| crystal | symmetry | case | theory | remark | result |
|---|---|---|---|---|---|
| HfGe2BiO8 | I-4m2 | - | DFT-LDA | - | density of states within about 0.4 eV of the Fermi level 0.142 states/eV per atom |
| L12 CrPt3 | - | Ge at the Pt position, with 8.33% germanium | r2SCAN meta-GGA | - | density of states within about 0.4 eV of the Fermi level 0.831 states/eV per atom; spin polarisation near the Fermi level 65.58 %; net spin moment of the cell 13.08 μB; largest spin moment on one atom 3.298 μB |
| calcium iridium germanide Ca3Ir4Ge4 | I-43m | neutral interstitial B, cell size N_atoms = 33 | optB88-vdW | - | density of states within about 0.4 eV of the Fermi level 0.339 states/eV per atom |
| nickel germanide Ni2Ge | P63/mmc | Mo at the Ge position, with 16.7% molybdenum | DFT (PBEsol) | - | density of states within about 0.4 eV of the Fermi level 0.648 states/eV per atom |
| 2H-NbS2 | P63/mmc | Br substituting for S, 25% Br | DFT-LDA | - | density of states within about 0.4 eV of the Fermi level 0.445 states/eV per atom |
| Ba3MnSb2O6 | P-3 | K at the Ba position (9-fold site), sublattice concentration 1/9 | r2SCAN meta-GGA | - | density of states within about 0.4 eV of the Fermi level 0.186 states/eV per atom; spin polarisation near the Fermi level 16.22 %; net spin moment of the cell 12.64 μB; largest spin moment on one atom 4.260 μB |
| intermetallic FePd3 | P63/mmc | Ru at the Fe position, sublattice concentration 1/6 | r2SCAN meta-GGA | - | density of states within about 0.4 eV of the Fermi level 0.667 states/eV per atom; spin polarisation near the Fermi level -42.82 %; net spin moment of the cell 24.94 μB; largest spin moment on one atom 3.598 μB |
| tungsten oxide W3O8 | P2/c | Ta at the W position (site 1 of 2), with 8.33% tantalum | r²SCAN+SOC | doubtful: the average over energy may be far from the value at the Fermi level itself, and can even change the other way | density of states within about 0.4 eV of the Fermi level 0.350 states/eV per atom |